r2SCAN predicts that Al grain-boundary diffusion in the (10-11)[1-210] symmetric tilt GB of HCP Ru (remark: this method missed its lab check) has a migration energy of the Al–vacancy pair on Ru sites along [1-210] of 1.90 eV and a migration energy of the Al–vacancy pair on Ru sites along [10-1-2] of 2.53 eV.

r2SCAN+rVV10 predicts that polar orthorhombic (Pca21) Hf0.5Zr0.5O2 with Ti on 12.5% of the cation sites (clamped to the polar phase's (111) plane at 0% biaxial strain, in its own lowest orientation, one quasi-random Hf14Zr14Ti4O64 cell) has a mean Bader net atomic charge on titanium of 2.36 e, a mean Bader net atomic charge on hafnium of 2.73 e, a mean Bader net atomic charge on zirconium of 2.69 e and a mean Bader net atomic charge on oxygen of -1.33 e.

r2SCAN gives a freestanding 1.04 nm (111) film of cubic AuAl2 in Fm-3m, No. 225 (slab of 9 atomic layers cleaved to leave Al 0.87 Å above the underlying Au plane on each face) an optimized spacing between layers 1 and 2, counted from the top surface of 0.661 angstrom, an optimized spacing between layers 2 and 3, counted from the top surface of 0.799 angstrom and an optimized spacing between layers 3 and 4, counted from the top surface of 1.794 angstrom.

r2SCAN predicts that substitutional Al on the Y site in cubic Y2O3 (charge 0, C2 symmetry, local vibrational mode: the only one found about its light atoms, mostly of atoms other than the defect's Al) (remark: may lie within the host's longitudinal optical band) has a proportion of the vibrational mode's kinetic energy carried by an O neighbour 1.85 Å away from the Al of the defect (greater share of 2 such neighbours) of 0.14, a mode kinetic energy fraction on O at 1.85 Å from the defect Al atom (lower value of 2 such neighbors) of 0.13, a modal KE fraction (nearby O, higher value of 2) of 0.12, a normalised kinetic energy distribution (KED) weight of the O atom contributing less to the mode out of 2 nearby of 0.12 and a mode kinetic energy fraction on the defect Al of 0.08.

LDA on r2SCAN+rVV10 geometries predicts that an M-phase (P21/c) ZrO2 (-111) film with 6 layers of metal ions and vacuum on both sides (H2O-covered faces (2 per face), doped with 2 Y on Zr sites and 1 O vacancy per 44 Å² cell, dopants one cation layer below the surface) (remark: not checked against measurements; sensitive to the arrangement of H) has a change in vacuum-level offset upon doping (face nearer the dopants minus far face) of -0.39 eV.

r2SCAN predicts that an O atom (bonded to 3 In and 1 Zn at 2.05 to 2.24 Å) in a-In-Zn-O (cation ratio In:Zn = 1:2) (pristine, quenched model 5) (remark: such values missed their lab check; a learned potential made the glass) has a ¹⁷O C_Q of 1.23 MHz and an asymmetry ηQ of the quadrupole coupling tensor of 0.22.

rev-vdW-DF2 predicts that CHCHCH adsorbed on Si-terminated Mo5Si3(110) (remark: this method missed its lab check) has a formation energy w.r.t. CH4(g) + H2(g) of 2.89 eV.

vdW-DF2 predicts that SiH2I2/θ-TaN(0001) with a full monolayer of NH on the next-layer N positions (intact molecule, surface coverage 1.12 nm^-2) (remark: not checked against measurements; an idealized termination; at best metastable, as a reacted form is lower in r2SCAN+rVV10) has an energy of adsorption, negative when adsorption is favorable of -0.46 eV.

HSE06 predicts that Hf0.5Zr0.5O2:Ba,W (6.25 and 6.25 cat%, respectively) in the monoclinic P21/c phase (0 GPa, Hf14Zr14Ba2W2O64 quasirandom supercell, single configuration) (remark: not checked against measurements) has a one third of the trace of the optical dielectric tensor of 4.40.

HSE06 gives substitutional Hg on the Mg site in periclase (MgO) (charge -1, spin 1/2, about Oh symmetry, nucleus: Mg with 6 O at 2.10 to 2.11 Å, 5.15 Å from the atom with the most spin, mean of 24 alike) (remark: the isotropic part lacks core polarization) a ²⁵Mg isotropic hyperfine coupling constant of -0.51 MHz and an axial component b of the ²⁵Mg hyperfine tensor (A∥ = A_iso + 2b) of -0.03 MHz.

r2SCAN gives substitutional C on the Mg site in cubic MgZn3Se4 in P-43m, No. 215 (ordered phase of the alloy) (remark: this charge state isn't settled) a Bader charge on C for defect charge state q = -2 of -0.86 e.

r2SCAN ΔSCF on r2SCAN+rVV10 geometries predicts that an N atom (in C16H40N4Ta; bonded to 2 C and Ta; one of 2 alike) of reacted Ta(NtBu)(NEt2)3 (turned into C16H40N4Ta (with H from the slab, on O)) on hydroxylated m-HfO2(-111) with terminal and bridging OH coverages of 2.3 and 2.3 nm⁻² (areal coverage of 0.57 per square nanometer) (remark: its lab check passed, but had no case like this; other products may be lower) has a binding energy Eb of the nitrogen 1s level with respect to the vacuum level of the surface without adsorbates (calibrated to one measured line) of 402.58 eV.

harmonic transition-state theory on rev-vdW-DF2 gives the reaction Mo((CH3)3CN)2(N(CH3)2)2* + O* → Mo((CH3)3CN)2(CH3NCH2)(N(CH3)2)* + OH* on Mo(321) precovered with 7.8 O per nm² (periodic surface cell of 1.67 square nanometres) (remark: this method missed its lab check on clean surfaces' barriers; the layer rearranges into a higher form than its reference, and a lower one may exist; it may split as it lands; may be too fast, as any rise to the separated fragments isn't counted) a 200 °C forward rate constant per site at unit coverages, log10(k/s⁻¹) of -5.7, a 300 °C forward rate constant per site at unit coverages, log10(k/s⁻¹) of -2.4 and a 400 °C forward rate constant per site at unit coverages, log10(k/s⁻¹) of -0.1.

HSE06 ΔSCF on r2SCAN+rVV10 geometries gives a surface Si atom (bonded to 3 O, and to C of the adsorbate; 2.3 Å below the adsorbate-free surface's top heavy atom) beside reacted AlMe3 (split into C2H6AlCl (with Cl from the slab, with no bond to the surface) and CH3 (on Si)) on chlorine-terminated (101) surface of α-cristobalite SiO2 with 4.9 Cl atoms/nm² (areal coverage of 0.61 per square nanometer) (remark: its lab check passed, but had no case like this; other products may be lower) a binding energy Eb of the silicon 2p3/2 level with respect to the vacuum level of the surface without adsorbates (calibrated to one measured line) of 108.20 eV and a ΔBE(Si 2p3/2) vs. the substrate peak of -0.87 eV.

ωB97M-V//ωB97X-D3(BJ) predicts that the gas-phase dissociation CrO2H(NMe2)⁺ (rearranged) → Cr(O)H(NMe2) + O⁺ (remark: not checked against measurements; unsure, as CCSD(T) disagrees; the double hybrid and the other functionals disagree; spin-contaminated) has an energy of dissociation at 0 K of 12.04 eV.

RPBE + harmonic transition-state theory on rescaled r2SCAN geometries and vibrations predicts that diffusion of interstitial Cl in hexagonal NbB2 in P6/mmm, No. 191 (HCl/H2 atmosphere with 1 bar of each gas, along the fastest direction [001], extrapolated from the dilute regime assuming no compound forms) (remark: not checked against measurements; the real crystal is probably full of vacancies, unlike this ideal one; the small cell strains the interstitial, raising its energy; the small cell strains the saddle, raising its energy) has a log10 P (permeability in atoms/m/s, T = 100 °C) of -157.8, a log10 P (permeability in atoms/m/s, T = 400 °C) of -79.8 and a log10 P (permeability in atoms/m/s, T = 800 °C) of -43.7.

DD-PBE0 on HSE06 geometries gives substitutional Ge on the Si site next to substitutional Hf on the Si site in β-Si3N4 (charge -1, spin 1/2, about C1 symmetry, nucleus: N with 3 Si at 1.72 to 1.76 Å, 3.18 Å from the atom with the most spin) (remark: this charge is never the stable one) an isotropic hyperfine parameter A_iso of ¹⁴N of 34.3 MHz, an axial part b of the ¹⁴N hyperfine interaction (A∥ = a_iso + 2b) of 1.82 MHz, a CQ(¹⁴N) of -2.09 MHz and a spin-up minus spin-down electron count in the atom's Voronoi cell of 0.064 electrons.

r2SCAN gives a Ga atom (with a share of the trapped electrons; neighbours O at 1.93, 1.95 and 1.99 Å; nearest metal Zn at 2.51 Å; 1.77 Å from the defect) at an O vacancy with one H 3.9 Å away (charge -1; as H on metal; the missing O was bonded to 1 In, 2 Ga and 1 Zn; the metals nearest to the vacant site are Zn at 1.5 Å, Ga at 1.8 Å, Ga at 2.1 Å, Zn at 2.6 Å and In at 3.6 Å) in amorphous phase of In-Ga-Zn-O with 2:3:1 cation stoichiometry (remark: not checked against measurements; a learned potential made the glass; metals trap two of the electrons, and in HSE06 such forms are almost never as stable as charge +1; without the cell's charged background, about 0.2 eV higher per unit of positive charge; with the core hole its sign may differ) an initial-state Ga 1s core-level binding energy shift relative to the Ga average in the defect-free film of -0.44 eV and a ΔEB(Ga 1s, initial state) with respect to the same site in the defect-free cell of -0.55 eV.

RPBE on r2SCAN geometries gives interstitial Ir in TaC in Fm-3m (remark: not checked against measurements; it pushes an atom of C off its site) a heat of solution of Ir from bulk iridium of 8.87 eV.

detailed balance with unit sticking on r2SCAN+rVV10//rev-vdW-DF2 gives AlH2Cp adsorbed on Al-terminated D023-ZrAl3(110) (remark: the same calculation in rev-vdW-DF2 missed its lab check on binding energies) a base-10 logarithm of the desorption rate constant in s⁻¹ at 200 °C of -9.7, a base-10 logarithm of the desorption rate constant in s⁻¹ at 300 °C of -4.9 and a base-10 logarithm of the desorption rate constant in s⁻¹ at 400 °C of -1.6.

RPBE + harmonic transition-state theory on rescaled r2SCAN geometries and vibrations gives diffusion of interstitial F in trigonal W2C in P-31m, No. 162 (fastest direction, in the (001) plane, at 1 bar F2, assuming a dilute solution and no compound formation) (remark: not checked against measurements; reaching this path from the most stable site may cost more) a log10 P (permeability in atoms/m/s, T = 100 °C) of -6.4, a log10 P (permeability in atoms/m/s, T = 400 °C) of 4.5 and a log10 P (permeability in atoms/m/s, T = 800 °C) of 9.6.

rev-vdW-DF2//r2SCAN+rVV10 gives the reaction H2O(g) → O(surface) + H2(g) on initially bare NiSi(010), in the setting Pnma, whose b is the shortest axis, after adsorbing 3.5 O per nm² (1.13 nm² cell) (remark: not checked against measurements; a rebuilt layer, which a real surface needn't reach; the starting surface has a lower form) a mean ΔE_rxn from zero up to this coverage of -1.31 eV.

PW6B95-D3(BJ)//ωB97X-D3(BJ) gives the product complex of the gas-phase reaction Ru(dmpd)2 + Si(NH2)4 → Ru(dmpd)(NH2) + Si(NH2)3(CH(C(CH2)(CH3))2) (singlet; second reactant: a molecular model of an amino group; surface modeled: silicon nitride; dmpd: 2,4-dimethylpentadienyl) (remark: not checked against measurements) an enthalpy change from the free reactants at 298 K of 141.2 kJ/mol.

HSE06 predicts that N on O's site next to Ta on Hf's site in HfZrO4 in Pc (polar orthorhombic phase, Hf and Zr in alternate (001) planes, charge +1, spin 1/2, on the O site with 2 Hf and 1 Zr at a mean 2.11 Å, about C1 symmetry, nucleus: Zr with 6 O at 2.03 to 2.26 Å and 1 N at 2.28 Å, 2.28 Å from the atom with the most spin) (remark: hardly checked against measurements for such a metal; this charge is never the stable one; the isotropic part is numerically unsure by about 3 MHz; the isotropic part lacks core polarization) has a zirconium-91 principal hyperfine coupling (smallest in magnitude) of 8.35 MHz, an intermediate-magnitude principal value of the ⁹¹Zr hyperfine tensor of 9.17 MHz and a largest-magnitude principal value of the ⁹¹Zr hyperfine tensor of 9.82 MHz.

r2SCAN-D4//ωB97X-D3(BJ) gives gas-phase silyl group transfer between SiF4 and SiH2Cl2 producing SiHCl2SiF3 and HF (remark: not checked against measurements) an enthalpy of activation at 298 K (singlet pathway, from separated reactants) of 280.3 kJ/mol.

transition-state theory on RPBE//r2SCAN+rVV10 predicts that the reaction GaCH3(g) + H* → GaH(CH3)* (insertion in a surface bond) at a surface Ge atom next to Ge on hydrogen-covered Si(001) with a (2×1) reconstruction (computational cell spanning 2.36 nm^2) (remark: not checked against measurements) has a log10 of the barrier-crossing rate in s⁻¹ per vacant site from the gas phase at 400 °C and 1 Torr of -3.9, a log10 of the barrier-crossing rate in s⁻¹ per vacant site from the gas phase at 600 °C and 1 Torr of -2.4, a log10 of the barrier-crossing rate in s⁻¹ per vacant site from the gas phase at 800 °C and 1 Torr of -1.4 and a log10 of the barrier-crossing rate in s⁻¹ per vacant site from the gas phase at 1000 °C and 1 Torr of -0.6.

HSE06 on r2SCAN+rVV10 geometries gives antipolar orthorhombic Pbca Hf0.5Zr0.5O2 (coherent with the (011) plane of the polar phase at +3% biaxial strain, in its own most stable orientation, one SQS supercell (Hf16Zr16O64)) (remark: not checked against measurements) a calculated band gap of 5.48 eV.

rev-vdW-DF2//r2SCAN+rVV10 gives the reaction O-H* + Zr(NEtMe)4 → O-Zr(NEtMe)3* + HNEtMe (first ligand exchange) on amorphous InGaZnO4 surface with 6.9 OH groups per square nanometer (computational cell spanning 1.16 nm^2) (remark: not checked against measurements; one patch of a glass that a learned potential made; the path is probably at a poor site) a ΔE from infinitely separated reactants to infinitely separated products of -1.87 eV, a reaction energy ΔEr before product desorption, referenced to the separated reactants of -1.94 eV and a ΔE_des (gaseous product) of 0.07 eV.

HISS gives substitutional Cd on the Zr site in monoclinic ZrO2 (spin magnetic moments of 1 and 0 μB in charge states +1 and 0, respectively) (remark: the same atoms are lower as another defect; the carrier changes its orbital on the way; the host also self-traps holes; from an extrapolated curve; such barriers missed their lab check, and real ones can be far lower) a classical barrier to hole trapping by the defect in charge state 0, from configuration-coordinate curves of 0.01 eV.

HSE06 on r2SCAN geometries predicts that an O atom (bonded to 1 Ga and 3 Zn; 3.70 Å from the defect) at interstitial H (charge -1; as a hydroxyl; nearest metals Zn at 2.5 Å, Zn at 2.7 Å, Zn at 2.8 Å, Zn at 2.8 Å and Ga at 3.0 Å) in amorphous phase of In-Ga-Zn-O with 1:1:4 cation stoichiometry (remark: such values missed their lab check; a learned potential made the glass; metals trap two of the electrons, and in HSE06 such forms are almost never as stable as charge +1) has a ¹⁷O C_Q of -2.73 MHz.

HSE06 on r2SCAN geometries predicts that a Ga atom (bonded to 4 O; 2.89 Å from the defect) at an O vacancy (charge +2; the missing O was bonded to 2 Ga and 1 Zn; nearest metals Zn at 2.5 Å, Ga at 2.9 Å, Ga at 2.9 Å, Zn at 2.9 Å and Ga at 3.1 Å) in a-Ga-Zn-O (cation ratio Ga:Zn = 1:1) (remark: such values missed their lab check; a learned potential made the glass; includes a lasting rearrangement of the glass; the sign means little, as η is near 1) has a nuclear quadrupole coupling constant C_Q of ⁷¹Ga of -23.4 MHz.

HSE06 gives substitutional B on the Si site next to substitutional F on the O site in tetragonal HfSiO4 in I41/amd, No. 141 (charge -1, spin 1/2, about Cs symmetry, nucleus: Hf with 7 O at 2.09 to 2.32 Å and 1 F at 2.18 Å, 3.39 Å from the atom with the most spin) (remark: this charge is never the stable one) a spin-up minus spin-down electron count in the atom's Voronoi cell of 0.022 electrons, an integrated s spin density inside the atomic PAW sphere of 0.001 electrons, an integrated p spin density inside the atomic PAW sphere of 0.001 electrons and an atomic d spin population ρd (PAW sphere) of 0.021 electrons.